crystal; symmetry; system; functional; remark; result
organosilicate glass (SiCOH) with one methyl group to each Si (modelled as Si22C22O33H66); -; reaction Si-CH3 + H2O → Si-OH + CH4 of one molecule with one Si-CH3 bond, at one 1.84 Å bond picked as typical, with the attacked Si bonded to 3 O and 1 C, and the leaving C to 3 H and 1 Si at angles of 109°, 111° and 113° to the bond, at the transition state; r2SCAN+rVV10; the glass is a bond-switching model; "Bader charge on Si at the site of attack 3.19 e; AIM charge on the departing carbon atom -0.63 e; net Bader charge on the reacting molecule's O -1.40 e; transferred-H Bader charge 0.48 e"
isolated neutral F–Ne diatomic system; -; lowest electronic state found, relative to the separate atoms; scalar-relativistic CCSD(T); not checked against measurements; "interaction energy at a separation of 2.2 Å 0.072 eV; interaction energy at a separation of 2.4 Å 0.019 eV"
Ta(110) with one top-layer Ta atom replaced by Hf; -; -; rev-vdW-DF2; -; "height of Hf relative to the top atomic plane of the clean surface 0.17 Å; off-site relaxation distance of hafnium 0.17 Å; shortest d(Hf–Ta) 2.92 Å; Bader charge of the hafnium atom 0.59 e; maximum host-atom displacement 0.08 Å"
SiO2(101) surface (α-cristobalite) bearing 4.9 OH/nm² as single silanols; -; "reaction O-Hf(NEtMe)3* + MeOH → O-Hf(NEtMe)2(OMe)* + HNEtMe (co-reactant's ligand exchange; following O-H* + Hf(NEtMe)4 → O-Hf(NEtMe)3* + HNEtMe; the grafted Hf is bonded to one O and one OH of the surface), 1.63 nm² cell"; transition-state theory on r2SCAN+rVV10; "this method missed its lab check on barriers; a barrierless path may exist; the products lie above the transition state"; "log10 of the rate constant in s⁻¹ from the adsorbed state at 100 °C 11.2; log10 of the rate constant in s⁻¹ from the adsorbed state at 200 °C 11.6; log10 of the rate constant in s⁻¹ from the adsorbed state at 300 °C 11.8; log10 of the rate constant in s⁻¹ from the adsorbed state at 400 °C 12.0"
PtCd; P4/mmm; averaged over orientations, single crystal with fully diffuse surfaces; PBEsol + a Boltzmann size-effect model; "not checked against measurements; its bulk resistivity comes from a calculation that missed its lab check"; "resistivity at 295 K for a film thickness of 5 nm 13.0 uOhm cm; resistivity at 295 K for a film thickness of 10 nm 8.78 uOhm cm; resistivity at 295 K for a film thickness of 20 nm 6.36 uOhm cm; resistivity at 295 K for a film thickness of 50 nm 4.74 uOhm cm"
gaseous CH3; -; name: methyl radical; ωB97X-D3(BJ); -; "distance from the carbon centre to a ligand hydrogen atom 1.081 Å; angle between two C–H bonds 120 °"
In/Nb co-substituted ZrO2 (monoclinic, P21/c) with cation fractions of 12.5% and 12.5%, respectively; -; stress-free, one quasi-random Zr24In4Nb4O64 cell; PBEsol; not checked against measurements; "shortest pseudocubic lattice parameter 5.115 Å; intermediate pseudo-cubic cell parameter 5.198 Å; pseudocubic long-axis length 5.292 Å"
Si-O bond breaking by H2F3⁻(aq) in SiO2 modeled as a SiF3-OSiH3 cluster; -; 3 further explicit waters, etchant at 1 mol/L, associative path; ωB97M-V/SMD//B3LYP-D4; "this method missed its lab check; in ωB97M-V/SMD it lies below a neighboring minimum, so is no barrier from that side"; free energy of the third activated complex (H transfer) relative to the sum of the individual reactant free energies at 25 °C -41.3 kJ/mol
wurtzite OZn; -; Cd atom occupying a Zn lattice site, neutral, averaged over directions; HSE06 (partly with r2SCAN force constants) + T-matrix and Boltzmann transport; the same calculation in r2SCAN missed its lab check; "phononic thermal conductivity at room temperature with 1 × 10¹⁷ defects per cubic centimeter 54.1 W/mK; phonon heat conductivity for 1 × 10¹⁸ defects per cubic centimetre at room temperature 53.7 W/mK; kL (300 K, defect conc. 1e19 cm⁻³) 50.7 W/mK; phonon thermal conductivity at room temperature and a defect density of 1 × 10²⁰ cm⁻³ 38.6 W/mK; phonon thermal conductivity at room temperature and a defect density of 1 × 10²¹ cm⁻³ 20.0 W/mK"
HCl-mediated Si–O bond scission in the SiO2 model cluster Si(OSiH3)(OH)2-OSiH3 in water; -; 3 further explicit waters, etchant at 1 mol/L, its parts already together, associative path; B3LYP-D4/C-PCM; this method missed its lab check; Gibbs free energy increase at 25 °C between the two points that define the ωB97M-V barrier 96.3 kJ/mol
the gas-phase reaction GaMe2(iBu) → GaHMe2 + Me2C=CH2; -; -; ωB97M-V//PBE0-D3(BJ); not checked against measurements; "molar enthalpy of reaction, Δ_rH_m, at 298 K 93.8 kJ/mol; Gibbs free energy of reaction at 298 K and 1 bar 48 kJ/mol; Gibbs free energy of reaction at 500 K and 1 bar 14 kJ/mol; Gibbs free energy of reaction at 700 K and 1 bar -19 kJ/mol"
gaseous SnH2(OH)2; -; name: dihydridodihydroxotin; CCSD(T)//ωB97X-D3(BJ); not checked against measurements; "VIE 11.21 eV; adiabatic IP 10.33 eV; AEA 0.16 eV; VDE (anion) 1.62 eV"
unimolecular decomposition of SiClI2(g) to SiClI(g) and I(g); -; -; B2GP-PLYP-D3(BJ)//ωB97X-D3(BJ); not checked against measurements; bond dissociation energy (BDE) at 0 K 1.55 eV
H3PO4 attack in water that cleaves the Si–N bond at the SiF-NH corner of a Si4(NH)6 cage (a model of silicon nitride with the other corners H-capped); -; 3 further explicit waters, etchant at 1 mol/L, an alternative to the lowest path found, associative path; LC-ωPBE-D3(BJ)/SMD//B3LYP-D4; "this method missed its lab check; ωB97M-V's Si-N barriers are far below those from measured etch rates"; largest free energy barrier at 25 °C measured from the reactants or any preceding minimum 25.4 kJ/mol
reaction RuCp2* → Ru(cyclo[CCHCHCHCH])(Cp)* + H* on Ru(0001) precovered with 1.9 (Cp) per nm²; -; 1.59 nm² cell; harmonic transition-state theory on r2SCAN+rVV10//rev-vdW-DF2; "the same calculation in rev-vdW-DF2 missed its lab check on clean surfaces' barriers; any barrier to entering the layer is left out; may be too fast, as any rise to the separated fragments isn't counted"; log10 of the reactive sticking coefficient at 300 °C, neglecting site blocking by the layer 0.0
polar orthorhombic (Pca21) Hf0.5Zr0.5O2 with Si on 6.25% of the cation sites; -; (111) film at -1% biaxial strain, one quasi-random Hf15Zr15Si2O64 cell; PBEsol; not checked against measurements; "mean static k value at fixed strain 26.6; clamped out-of-plane dielectric constant of the film (static) 27.7; average ion-clamped dielectric constant ε∞ 5.22; κ along the long axis a (static, fixed strain) 20.3; κ along b (static, fixed strain) 29.1; static k value along the polar c axis at fixed strain 30.4"
HfO2 on indium-terminated (001) InAs; -; model's 40 As atoms bonded to four In in the InAs in a stack; PBEsol on HSE06 geometries; "atoms' shifts narrowly missed their lab check; one small model of the interface"; "mean initial-state As 3d BE shift vs. the mean line inside the InAs -0.02 eV; minimum arsenic 3d binding energy shift excluding final-state effects, measured from the average line inside the InAs -0.34 eV; top of the range of initial-state As 3d core-level shifts referenced to the average line inside the InAs 0.16 eV"
amorphous InGaZnO4 (cooled at 3 K/ps); -; O atom (bonded to 1 In and 3 Zn at 1.92 to 2.15 Å), defect-free, quenched sample 8; r2SCAN; "such values missed their lab check; a learned potential made the glass"; "¹⁷O C_Q 1.03 MHz; quadrupolar asymmetry parameter ηQ 0.82"
an isolated pair of neutral Na and Sr atoms; -; lowest electronic state found, head-on collision, by centre-of-mass energy; scalar-relativistic Hartree-Fock; not checked against measurements; "r_min(E = 1000 eV) 0.4784 Å; r_min(E = 3000 eV) 0.3115 Å"
cubic GaN (100) slab model (rock salt, Fm-3m, 12 cation layers, no substrate); -; bare; r2SCAN+rVV10; not checked against measurements; "⟨d_bond⟩ in cation layer 1 from the surface (both faces averaged) 2.100 Å; ⟨d_bond⟩ in cation layer 2 from the surface (both faces averaged) 2.110 Å; ⟨d_bond⟩ in cation layer 3 from the surface (both faces averaged) 2.107 Å; ⟨d_bond⟩ in cation layer 4 from the surface (both faces averaged) 2.108 Å; ⟨d_bond⟩ in cation layer 5 from the surface (both faces averaged) 2.108 Å; ⟨d_bond⟩ in cation layer 6 from the surface (both faces averaged) 2.108 Å"
amorphous Ga2O3; -; "O atom (bonded to 4 Ga; 3.22 Å from the defect) at interstitial H (charge -1; as a hydroxyl; nearest metals Ga at 2.6 Å, Ga at 2.6 Å, Ga at 2.8 Å, Ga at 2.9 Å and Ga at 3.1 Å)"; HSE06 on r2SCAN geometries; "such values missed their lab check; a learned potential made the glass; metals trap two of the electrons, and in HSE06 such forms are almost never as stable as charge +1; includes a lasting rearrangement of the glass"; ¹⁷O C_Q -3.75 MHz
decomposition of surface-bound C2H4 to 2 surface-bound CH2 fragments on the Ir(211) facet; -; -; rev-vdW-DF2; -; "stretched C–C distance of the dissociating bond in the transition state 2.05 Å; abs(ν_imag) at the TS, rigid slab 448 cm^-1; net charge on the adsorbate at the saddle point (Bader partitioning) -0.25 e; change in forward activation energy on including zero-point energy -0.07 eV"
monoclinic HfO2; -; N-N pair (N_O–N_O), charge +1, at a 3-fold site of O, C1 symmetry; HSE06 at r2SCAN's lattice; -; N–N bond length at the defect 1.360 Å
isolated neutral Ag–Sb diatomic system; -; lowest electronic state found, head-on collision, by centre-of-mass energy; scalar-relativistic PBE0; not checked against measurements; "r_min(E = 1 eV) 2.039 Å; r_min(E = 3 eV) 1.926 Å; r_min(E = 10 eV) 1.726 Å; r_min(E = 30 eV) 1.497 Å; r_min(E = 100 eV) 1.229 Å; r_min(E = 300 eV) 0.977 Å"
substitutional Ti on the Ru site in amorphous Ru70Ta30; -; mean over sites; PBEsol on r2SCAN geometries; "the same calculation in r2SCAN missed its lab check; a learned potential made the glass; only 2 sites gave a value; sites were chosen for an easy hop of the host's atom"; vacancy-mechanism activation energy referenced to Ru self-diffusion, ΔEm − Eb with Eb positive for attraction -0.64 eV
pristine NiAl(110); -; "reaction Hf(NMe2)4 → C8H23HfN4* + H* (by C-H scission; Hf(NMe2)4 = tetrakis(dimethylamido)hafnium) at a full inhibitor layer of aniline (bound by aniline → C6H6N* + ½ H2; 4.3 per nm²), less one molecule per cell,, 0.92 nm² cell, gas at 10 Pa"; transition-state theory on r2SCAN+rVV10; "not checked against measurements; with estimated vibrations"; log10 of the reaction probability at 250 °C -16.4
indium-doped wurtzite AlN (33.3% of cation sites); -; (0001) film at +3% biaxial strain, one quasi-random Al32In16N48 cell, uniform polarization reversal through the layered hexagonal structure; r2SCAN+rVV10; -; "transition-state volume per cation 22.45 Å³; ratio of lattice constants c/a at the transition state 1.393; theoretical bandgap energy (at the transition state) 2.02 eV"
the reaction SiClN(CH3)2* → SiN(CH3)2* + Cl* on Co/Si-terminated CoSi(100); -; -; harmonic transition-state theory on optB88-vdW//rev-vdW-DF2; "the same calculation in rev-vdW-DF2 missed its lab check on barriers; the saddle has no imaginary mode on a rigid slab; an earlier saddle may be higher"; "log10 of the rate constant of the forward reaction in s⁻¹ at 200 °C 9.3; log10 of the rate constant of the forward reaction in s⁻¹ at 300 °C 10.1; log10 of the rate constant of the forward reaction in s⁻¹ at 400 °C 10.7"
an O vacancy in amorphous In-Zn oxide (In:Zn = 1:5); -; 150-atom sample no. 3, Fermi level at the conduction band minimum, against ½O2; HISS; "a learned potential made the glass; not checked against measurements; the highest saddle's energy is only estimated; corrected for the glass's own relaxation; a lower path may be missing"; formation plus migration energy for long-range diffusion, from the lowest-energy site, charge state +2 4.27 eV
gaseous Ni(CO)2(thf); -; name: dicarbonyl(tetrahydrofuran)nickel; PBE0-D3(BJ)//ωB97X-D3(BJ); "not checked against measurements; the double hybrid and the other functionals disagree"; "VIE 6.94 eV; adiabatic IP 6.34 eV; adiabatic electron affinity for forming the anion as weakly bound fragments 0.25 eV; VDE of the anionic complex of weakly interacting fragments 1.08 eV"
In(OH)2(H2O)–PH2 + H2O (aqueous In–P cleavage, InP cluster model); -; no further explicit waters, etchant at 1 mol/L, hydrolysis; LC-ωPBE-D3(BJ)/SMD//B3LYP-D4; "this method missed its lab check; a lower path may exist; the metal has fewer neighbors than in many solids, so may react far more easily than its film; the metal may hold too few waters; ωB97M-V's barriers on metals are below measured ones"; "largest free energy barrier at 25 °C measured from the reactants or any preceding minimum 132.5 kJ/mol; lg(k/s⁻¹) per bond from Eyring theory in pure H2O at 25 °C -10.4"
nitrogen-on-oxygen substitutional defect in amorphous indium-gallium-zinc oxide (In:Ga:Zn molar ratio of 2:1:2); -; at an O site originally bonded to Zn at 1.88 Å, Ga at 2.07 Å, In at 2.16 Å, In at 2.34 Å; HSE06; "a learned potential made the glass; not checked against measurements, and a related check on crystals missed; a single hole may be bound too weakly; one site in one model"; effective electron–electron correlation energy U -0.16 eV